DFT results

Q: What does r²SCAN give for Y$_{2}$Fe$_{3}$Ir intermetallic (P6$_{3}$/mmc)?
A: The resistivity times mean free path along worst axis is 35.2 ×10⁻¹⁶ Ω m² and the spin polarisation of current is 53 %.

Q: What does r²SCAN give for La$_{3}$PdGa$_{10}$ intermetallic (Pmmm)?
A: The resistivity times mean free path along worst axis is 74.0 ×10⁻¹⁶ Ω m².

Q: What does r²SCAN give for Ca$_{2}$Cu$_{5}$Ga$_{5}$ intermetallic (Pmmm)?
A: The resistivity times mean free path along worst axis is 17.2 ×10⁻¹⁶ Ω m².

Q: What does r²SCAN give for MgIn3Sn (P21/c)?
A: The resistivity times mean free path along worst axis is 19.8 ×10⁻¹⁶ Ω m².

Q: What does r²SCAN give for the neodymium iron silicide NdFeSi$_{2}$ (Cmcm)?
A: The resistivity times mean free path along worst axis is 39.5 ×10⁻¹⁶ Ω m².

Task: estimate the r2SCAN+rVV10 result for the bismuth copper selenide BiCu$_{2}$Se$_{3}$ (C2/m).
Answer: resistivity times mean free path along worst axis 52.2 ×10⁻¹⁶ Ω m²

Q: What does r²SCAN give for Sc$_{3}$Ni$_{8}$Bi intermetallic (P3m1)?
A: The resistivity times mean free path along worst axis is 43.8 ×10⁻¹⁶ Ω m².

Task: estimate the r²SCAN result for Y$_{3}$Ir$_{2}$PdSn$_{3}$ intermetallic (P-62m).
Answer: resistivity times mean free path along worst axis 39.3 ×10⁻¹⁶ Ω m²

Task: estimate the r²SCAN result for Ti$_{2}$Ni$_{2}$RhPtAl$_{2}$ (P-4m2).
Answer: resistivity times mean free path along worst axis 134 ×10⁻¹⁶ Ω m²

Task: estimate the r²SCAN result for BaCa$_{3}$Pd$_{8}$ intermetallic (P3m1).
Answer: resistivity times mean free path along worst axis 55.5 ×10⁻¹⁶ Ω m²

Task: estimate the r²SCAN result for Cu$_{6}$AuAl$_{2}$ intermetallic (P-1).
Answer: resistivity times mean free path along worst axis 9.45 ×10⁻¹⁶ Ω m²

Q: What does r²SCAN give for the palladium gold silicide Pd$_{8}$AuSi$_{2}$ (P1)?
A: The resistivity times mean free path along worst axis is 24.0 ×10⁻¹⁶ Ω m².